| Formula | Symmetry | System | Functional | Remark | Mean distance from the Hf site to its 3 nearest neighbours [Å] |
|---|---|---|---|---|---|
| BaAl₂HfO₆ | R32 | at 4 GPa | GGA-PBE | doubtful | 2.053 |